Formula & System & Theory & Remark & Result \\
\hline
clean Si(001)-(2×1) surface & band of the Si-H stretch of SiH bonded to C and two Si (one mode per cell) at the reacting site after the step SiH2Cl2(g) → SiHCl2* + H* (at the two atoms of one dimer (bare Si and bare C)), lateral cell size 2.4 nm² & PBEsol & the product may have lower forms & d_avg of the bonds involved in the stretching mode 1.506 Å \\
α-cristobalite SiO2(101) slab bearing 4.9 single silanols (≡Si-OH) per square nanometer of surface & band of the Si-O stretch of OH bonded to Hf and Si (mixed with the motion of the slab's own bonds; one mode per cell) at the reacting site after the step O-H* + Hf(NEtMe)4 → O-Hf(NEtMe)3* + HNEtMe, lateral cell size 1.6 nm² & r2SCAN+rVV10 & the product may have lower forms & d_avg of the bonds involved in the stretching mode 1.649 Å; longitudinal interatomic force constant (Cartesian IFC) of the bond 22.5 eV/Å²; portion of the band attributable to the stated motion 65 % \\